monoclinic titanium zinc chloride Ti₂ZnCl₄ [No. 12], under an applied pressure of 2 GPa | rVV10 (remark: doubtful: the k-mesh, or the interpolation on it, may be too coarse) | min. optical phonon freq. at Γ (imag. as negative): 32.46 cm-1
tetragonal gallium aluminum nitride Ga₂Al₃N₅ [No. 139] | PBEsol | min. optical phonon freq. at Γ (imag. as negative): 144.6 cm-1 | mean phonon thermal conductivity κ_ph at a temperature of 300 K: 23.58 W/(m K) | phonon thermal conductivity perpendicular to the c-axis at 300 K: 25.89 W/(m K) | isotopically pure lattice thermal conductivity κ_pure at 300 K, averaged over x, y and z: 23.71 W/(m K)
tetragonal BaTiO3 [P4mm], -2.4% biaxial strain in the (110) plane | r²SCAN | min. optical phonon freq. at Γ (imag. as negative): -122.8 cm-1 | mean clamped-ion dielectric constant: 5.688 | directionally averaged long-wavelength refractive index: 2.385 [observed: unstrained BaTiO3 (P4mm): electronic permittivity = 5.76 (approximate, square of visible refractive index 2.4), refractive index = 2.365 (at 546 nm)]
rhombohedral Cd₂Zn₃S₃Te₂ [No. 160] | PET-OMAD-S (machine-learned potential) | min. optical phonon freq. at Γ (imag. as negative): 25.90 cm-1 | mean phonon thermal conductivity κ_ph at a temperature of 300 K: 2.610 W/(m K) | phonon thermal conductivity perpendicular to the c-axis at 300 K: 3.170 W/(m K) | c-axis phonon thermal conductivity κ_ph at T = 300 K: 1.489 W/(m K) | isotopically pure lattice thermal conductivity κ_pure at 300 K, averaged over x, y and z: 2.652 W/(m K)
orthorhombic titanium nickel germanide TiNiGe [No. 62] | vdW-DF2 | min. optical phonon freq. at Γ (imag. as negative): 85.91 cm-1
monoclinic sodium rubidium nitride NaRb₂N [No. 5] | WC | min. optical phonon freq. at Γ (imag. as negative): 55.41 cm-1
tetragonal barium copper silver carbide Ba₂CuAgC [No. 123] | MACE-MPA-0 (machine-learned potential) | min. optical phonon freq. at Γ (imag. as negative): 32.47 cm-1
orthorhombic cesium magnesium silver sulfide CsMgAgS₂ [No. 67], -1.5% biaxial strain parallel to (010) | PET-OMAD-S+D3(BJ) (machine-learned potential) | min. optical phonon freq. at Γ (imag. as negative): 23.54 cm-1
rhombohedral cesium hexafluoroosmate(V) [No. 166], +3.6% [11̄00]/[112̄0] shear strain | LDA | min. optical phonon freq. at Γ (imag. as negative): -52.81 cm-1
tetragonal barium magnesium platinum silicide BaMgPt₂Si [No. 119] | PET-MAD-S 1.6 (machine-learned potential) | min. optical phonon freq. at Γ (imag. as negative): 78.28 cm-1
orthorhombic hafnium digermanide [No. 70] | PBEsol | min. optical phonon freq. at Γ (imag. as negative): 91.68 cm-1
rhombohedral NaZr₂AsTe₂ [No. 166] | r²SCAN | min. optical phonon freq. at Γ (imag. as negative): 76.34 cm-1
Ta2NbW5 [P-4m2] | HSE06 | min. optical phonon freq. at Γ (imag. as negative): 119.8 cm-1
Zr3N4 [R-3m] | r²SCAN | min. optical phonon freq. at Γ (imag. as negative): 79.86 cm-1 | mean phonon thermal conductivity κ_ph at a temperature of 300 K: 6.651 W/(m K) | phonon thermal conductivity perpendicular to the c-axis at 300 K: 7.257 W/(m K) | c-axis phonon thermal conductivity κ_ph at T = 300 K: 5.439 W/(m K) | isotopically pure lattice thermal conductivity κ_pure at 300 K, averaged over x, y and z: 6.705 W/(m K)
cubic Sc-Zn-Pd compound Sc₂ZnPd [No. 225] | HSE06 | min. optical phonon freq. at Γ (imag. as negative): 71.25 cm-1
rhombohedral MgCd₄SSe₄ [No. 160], in the MgZn₄SSe₄ lattice | PBEsol | min. optical phonon freq. at Γ (imag. as negative): -33.27 cm-1